At the DFT-r2SCAN level, S2TlYb [R-3m] shows a bulk/shear modulus ratio of 1.78, a P-wave velocity VP of 3.42 km/s, a transverse sound velocity of 1.94 km/s, a Debye velocity of 2.16 km/s, a T_Debye of 219 K and a minimum phonon thermal conductivity of 0.47 W m⁻¹ K⁻¹.